Computed values

r2SCAN gives Ag₃NbI₂F₆ [C2/m] a distance between the nearest niobium and fluorine atoms of 1.91 Å and a distance between the nearest silver and iodine atoms of 2.70 Å. r2SCAN gives L11 NiCu a Cu quadrupolar coupling constant C_Q (absolute value) of 1.42 MHz and a highest-frequency Cu NQR line of 0.711 MHz. r2SCAN predicts that Li4ScNp3S8 [R-3m] has a mean Bader effective charge Q_B of Li of 0.91 e, a mean Bader effective charge Q_B of Sc of 1.87 e, a mean Bader effective charge Q_B of Np of 1.85 e and a mean Bader effective charge Q_B of S of -1.38 e. r2SCAN predicts that Mg₂Ni₃In₂ [R3m] has an absorptive part of the interband relative permittivity at 0.5 eV of 46, an absorptive part of the interband relative permittivity at 0.75 eV of 41, an absorptive part of the interband relative permittivity at 1 eV of 44, an absorptive part of the interband relative permittivity at 1.25 eV of 28, an absorptive part of the interband relative permittivity at 1.5 eV of 19 and an absorptive part of the interband relative permittivity at 2 eV of 9.4. r2SCAN gives SrCu6Al6 [Immm] (remark: metallic, and in good metals electrons carry most of the heat) a Pugh's ratio B/G of 1.42, a longitudinal wave speed c_L of 6.12 km s⁻¹, a transverse speed of sound of 3.69 km s⁻¹, an average sound velocity of 4.08 km s⁻¹, a Debye characteristic temperature of 494 K and a lower limit of lattice thermal conductivity of 1.2 W/m·K. r2SCAN gives ScMg₂Zn₉ [R3̄m] an absorptive part of the interband relative permittivity at 0.5 eV of 81, an absorptive part of the interband relative permittivity at 0.75 eV of 54, an absorptive part of the interband relative permittivity at 1 eV of 40, an absorptive part of the interband relative permittivity at 1.25 eV of 39, an absorptive part of the interband relative permittivity at 1.5 eV of 33 and an absorptive part of the interband relative permittivity at 2 eV of 35. r2SCAN gives Fe₇Co [Immm] a heat of formation of -0.1 eV/atom. r2SCAN+rVV10 predicts that LiTlPuCl₅ [C2/c] has an electron m* (∥ c) of 8.8 m_0. HSE06 gives SrYAuS₃ [Cmcm] a calculated bandgap of 2.6 eV. r2SCAN predicts that Y₃Ru₃Ga₈ [Immm] has a number of electrons in occupied 4d states per Y atom of 2.0, an Y 4d-band center vs. E_F (occupied states) of -2.47 eV, a number of electrons in occupied 4d states per Ru atom of 7.4, a Ru 4d-band center vs. E_F (occupied states) of -2.09 eV, a number of electrons in occupied 4s states per Ga atom of 1.0 and a Ga 4s-band center vs. E_F (occupied states) of -6.91 eV. r2SCAN predicts that Au₂SnSb [P4/mmm] has a width of the energy range where the principal components of Re ε differ in sign of 0.00 eV and an avg. Im ε_inter for λ from 800 to 2500 nm of 31. r2SCAN+rVV10 predicts that Ba₃Mg₂Cu₂Sb₄ [P3̄m1] has a distance between the nearest copper and antimony atoms of 2.69 Å, a distance between the nearest magnesium and antimony atoms of 2.84 Å and a distance between the nearest barium and antimony atoms of 3.49 Å. r2SCAN predicts that CaYNi2In4 [Amm2] has an elastic stiffness constant C44 of 34.6 GPa, an elastic stiffness constant C55 of 45.9 GPa and an elastic stiffness constant C66 of 70.0 GPa. HSE06 predicts that C₁₄H₁₀FNO₂ [P2₁] has a calculated bandgap of 3.5 eV. r2SCAN predicts that NbW₃Mo₄ [Pmmm] has a reflectance at a wavelength of 450 nm of 57 %, a reflectance at a wavelength of 550 nm of 54 %, a reflectance at a wavelength of 633 nm of 58 % and a reflectance at a wavelength of 650 nm of 59 %. r2SCAN predicts that Ti₂Zn [Cmcm] has a density of states at the Fermi level of 0.77 per eV per atom. r2SCAN+rVV10 gives Fr₂Mg₂S₃ [C2/m] a mean Fr Bader volume of 41.3 Å3, a mean Mg Bader volume of 6.3 Å3 and a mean S Bader volume of 38.4 Å3. r2SCAN predicts that SrLa₃Ru [Cmmm] has a Ru quadrupolar coupling constant C_Q (absolute value) of 12.9 MHz and a highest-frequency Ru NQR line of 3.86 MHz. r2SCAN+rVV10 shifted to the HSE06 gap gives Cs₂Ag₂ThS₄ [C2/m] a long-wavelength limit of the optical refractive index n_∞ of 2.30, a high-frequency dielectric constant of 5.27, a 589 nm refractive index of 2.43, a double refraction at long wavelengths of 0.129, a birefringence at 589 nm of 0.176 and a direct absorption onset at α = 1 μm⁻¹ of 2.87 eV. r2SCAN predicts that Y3Sc [P-6m2] has a site-resolved magnetic moment (Sc) of 0.50 μB. r2SCAN+rVV10 predicts that BaRhSi [P4/nmm] has a modulus of rigidity (G) of 22.1 GPa, a modulus of elasticity of 55.0 GPa, a Poisson ratio (ν) of 0.24, a ρ_calc of 5.39 g/cm^3, a B of 27.2 GPa and a universal elastic anisotropy (A_U) of 5.2. r2SCAN+U predicts that CsU2(PO4)3 [P21/c] has a size of the spin moment per uranium atom with spin-orbit interaction included of 1.58 μB and a spin contribution to the total magnetic moment with SOC of 3.81 μB per formula unit. r2SCAN+U shifted to the HSE06 gap gives Ba₂AgNi₃F₁₂ [C2/m] a calculated E_onset − E_g of 0.08 eV, a direct absorption onset at α = 10 μm⁻¹ of 4.80 eV, a 589 nm absorption coefficient due to k-conserving transitions of 1.6 per μm and a limiting efficiency of a 0.5-micrometre-thick solar cell based on the direct absorption spectrum of 19.2 %. r2SCAN predicts that Ti2Mo2Ru [I4/mmm] (remark: metallic, and in good metals electrons carry most of the heat) has an electronic part of the thermal conductivity at 300 K derived from the electrical resistivity via the W–F law of 100 W/m·K, a Pugh's ratio B/G of 1.99, a longitudinal wave speed c_L of 6.51 km s⁻¹, a transverse speed of sound of 3.57 km s⁻¹, an average sound velocity of 3.98 km s⁻¹, a Debye characteristic temperature of 478 K and a lower limit of lattice thermal conductivity of 1.2 W/m·K. r2SCAN predicts that Ti₃ZnN [Cmcm] has a real permittivity ε′ at 633 nm of -0.14 and an imaginary relative permittivity (2nk) at 633 nm of 21. r2SCAN gives Sc₆GeTe₃S₂ [C2/m] a Fermi-level DOS projected onto Sc 3d orbitals (per eV per Sc atom) of 0.84, a Fermi-level DOS projected onto Ge 4s orbitals (per eV per Ge atom) of 0.006, a Fermi-level DOS projected onto Ge 4p orbitals (per eV per Ge atom) of 0.093, a Fermi-level DOS projected onto Te 5s orbitals (per eV per Te atom) of 0.005, a Fermi-level DOS projected onto Te 5p orbitals (per eV per Te atom) of 0.084 and a Fermi-level DOS projected onto S 3p orbitals (per eV per S atom) of 0.036. r2SCAN predicts that Ca₂Rh₅GaB₂ [P4/mbm] has a V_zz(Ca) of 5.08 ×10²¹ V/m², a quadrupole asymmetry parameter for calcium of 0.45, a Ca quadrupolar coupling constant C_Q (absolute value) of 5.02 MHz, a highest-frequency Ca NQR line of 1.05 MHz, a V_zz(Ga) of 5.50 ×10²¹ V/m² and a quadrupole asymmetry parameter for gallium of 0.00. r2SCAN shifted to the HSE06 gap gives AgNb3O8 [Ibam] a long-wavelength limit of the optical refractive index n_∞ of 2.40, a high-frequency dielectric constant of 5.78, a 589 nm refractive index of 2.51, a double refraction at long wavelengths of 0.106, a birefringence at 589 nm of 0.132 and a reciprocal dispersive power of 17. r2SCAN predicts that Sr₂Cu₃InGe₄ [P4̄m2] has an average volume per atom of 20 Å³ per atom. r2SCAN+rVV10 gives SrGa₂Te₂Se₂ [Cccm] an electron m* (∥ c) of 0.25 m_0, an electron m* (∥ a) of 0.32 m_0 and an effective electron mass in the b direction of 0.52 m_0. r2SCAN+rVV10 predicts that PdMo(NH₃)₄O₄ [I4₁/amd] has a number of electrons in occupied 4d states per Pd atom of 8.7, a Pd 4d-band center vs. VBM (occupied states) of -1.01 eV, a number of electrons in occupied 4d states per Mo atom of 3.5, a Mo 4d-band center vs. VBM (occupied states) of -3.97 eV, a number of electrons in occupied 2p states per O atom of 4.8 and an O 2p-band center vs. VBM (occupied states) of -2.36 eV. r2SCAN+rVV10 predicts that PdH2I8 [P-1] has an energy above the ground-state hull of 37 meV atom⁻¹, an E_coh per atom of 1.93 eV/atom, a ρ_calc of 4.91 g/cm^3 and a formation energy with SOC of -0.033 eV/atom.